CaS₃V (Pnma, #62)
functional: PBEsol
average DOS within approximately ±0.4 eV of the Fermi level: 0.539 states/eV per atom
spin polarisation of the electronic states near the Fermi level: 71.37 %
maximum local spin moment: 0.924 μB

RhSn₂ (Cmce, #64), (010) plane strained biaxially by +1%
functional: TM
average DOS within approximately ±0.4 eV of the Fermi level: 0.386 states/eV per atom